First-principles data

DFT (PBEsol) predicts that Hf$_{4}$IrAu (P4/mmm) (remark: without LO-TO splitting) has a highest zone-center phonon frequency of 176 cm-1.

PET-OMAD-S (machine-learned potential) predicts that LaBiTe (Pnma) (remark: without LO-TO splitting) has a highest zone-center phonon frequency of 131 cm-1.